| Formula | Case | Functional | Remark | Result |
|---|---|---|---|---|
| α-cristobalite SiO2(101) with 4.9 single silanols per nm² | reaction O-SiH(NMe2)2* + O3 → O-Si(NMe2)2(OOOH)* (oxidant's insertion; following O-H* + SiH(NMe2)3 → O-SiH(NMe2)2* + HNMe2; the grafted Si is bonded to one O of the surface), 1.63 nm² cell | r2SCAN+rVV10 | not checked against measurements; one determinant describes ozone poorly | activation energy with respect to the adsorbed reactant 0.44 eV; saddle-point energy relative to the separated reactants -0.21 eV; ΔE‡_rev 3.61 eV |
| Si(110), with one F on each top Si atom | etch step (*Si)SiF3 + HF(g) → *SiH + SiF4(g) (HF breaking the last Si-Si back bond; once the site has reacted with 2 F2), 1.25 nm² cell | rev-vdW-DF2//r2SCAN+rVV10 | r2SCAN+rVV10 missed its lab check on barriers; a higher saddle may lie on the way; a lower path may exist | reaction barrier measured from the adsorbed initial state 1.79 eV; relative TS energy (separated reactants = 0) 1.58 eV; overall Ea (max. rise from any state to a later one, incl. desorption) 1.79 eV |